First-principles data

Fe3NiAl4 (Pmma) by r2SCAN meta-GGA => shear modulus 98 GPa, Young's modulus 242 GPa